Calculated properties

triclinic NbI3BrCl (P-1) was studied in r²SCAN+rVV10, where its mean Bader basin volume (Nb) equals 13.3 Å³, its mean Bader basin volume (I) equals 43.4 Å³, its mean Bader basin volume (Br) equals 34.2 Å³ and its mean Bader basin volume (Cl) equals 30.9 Å³. Ba2Sr13 (P-1) was studied in r2SCAN, where its mean Bader basin volume (Ba) equals 53.1 Å³ and its mean Bader basin volume (Sr) equals 57.3 Å³. Within r²SCAN+U, monoclinic Ba4CaCu2Fe4F28 (C2) is found to have a mean Bader basin volume (Ba) of 23.8 Å³, a mean Bader basin volume (Ca) of 11.3 Å³, a mean Bader basin volume (Cu) of 7.4 Å³, a mean Bader basin volume (Fe) of 7.2 Å³ and a mean Bader basin volume (F) of 13.9 Å³. Within r2SCAN, tetragonal Pd12PtSn3 (P4/mmm) is found to have a mean Bader basin volume (Pd) of 15.7 Å³, a mean Bader basin volume (Pt) of 17.5 Å³ and a mean Bader basin volume (Sn) of 15.3 Å³. Sr2Pd3Sb2 (C2/m) was studied in r2SCAN, where its mean Bader basin volume (Sr) equals 19.6 Å³, its mean Bader basin volume (Pd) equals 24.1 Å³ and its mean Bader basin volume (Sb) equals 28.6 Å³. orthorhombic CeMgRuRh (Pmmm) was studied in r2SCAN, where its mean Bader basin volume (Ce) equals 17.8 Å³, its mean Bader basin volume (Mg) equals 5.7 Å³, its mean Bader basin volume (Ru) equals 22.7 Å³ and its mean Bader basin volume (Rh) equals 23.4 Å³. Within r²SCAN+U+rVV10, monoclinic NiFe2Cl8 (C2/m) is found to have a mean Bader basin volume (Ni) of 10.2 Å³, a mean Bader basin volume (Fe) of 11.1 Å³ and a mean Bader basin volume (Cl) of 29.8 Å³. Within r2SCAN, Ca8Cu2Au (Cm) is found to have a mean Bader basin volume (Ca) of 22.7 Å³, a mean Bader basin volume (Cu) of 57.0 Å³ and a mean Bader basin volume (Au) of 60.2 Å³. Within r2SCAN, tetragonal CaZn2Al2 (I4/mmm) is found to have a mean Bader basin volume (Ca) of 14.3 Å³, a mean Bader basin volume (Zn) of 24.9 Å³ and a mean Bader basin volume (Al) of 15.5 Å³. monoclinic C6H6AgLiN4 (P2_1/c) was studied in r²SCAN+rVV10, where its mean Bader basin volume (Li) equals 3.2 Å³, its mean Bader basin volume (Ag) equals 25.1 Å³, its mean Bader basin volume (C) equals 11.2 Å³, its mean Bader basin volume (N) equals 21.7 Å³ and its mean Bader basin volume (H) equals 6.3 Å³. Within r2SCAN, Sr3Pd3Al8 (Immm) is found to have a mean Bader basin volume (Sr) of 19.4 Å³, a mean Bader basin volume (Pd) of 31.1 Å³ and a mean Bader basin volume (Al) of 18.6 Å³. orthorhombic AgZn2Al3 (Cmc2_1) was studied in r2SCAN, where its mean Bader basin volume (Ag) equals 21.2 Å³, its mean Bader basin volume (Zn) equals 20.8 Å³ and its mean Bader basin volume (Al) equals 12.9 Å³. Within r²SCAN+rVV10, tetragonal Cs2SrYbAs2 (P-4m2) is found to have a mean Bader basin volume (Cs) of 42.9 Å³, a mean Bader basin volume (Sr) of 20.8 Å³, a mean Bader basin volume (Yb) of 21.5 Å³ and a mean Bader basin volume (As) of 49.9 Å³. Within r2SCAN, tetragonal ScNi4Cu8 (I4/mmm) is found to have a mean Bader basin volume (Sc) of 11.0 Å³, a mean Bader basin volume (Ni) of 11.8 Å³ and a mean Bader basin volume (Cu) of 12.4 Å³. hexagonal Ca2IrIn3 (P6_3/mmc) was studied in r2SCAN, where its mean Bader basin volume (Ca) equals 14.9 Å³, its mean Bader basin volume (Ir) equals 30.4 Å³ and its mean Bader basin volume (In) equals 26.0 Å³. Within r2SCAN, ZrPd3Zn2 (P-3m1) is found to have a mean Bader basin volume (Zr) of 12.8 Å³, a mean Bader basin volume (Pd) of 18.5 Å³ and a mean Bader basin volume (Zn) of 12.4 Å³.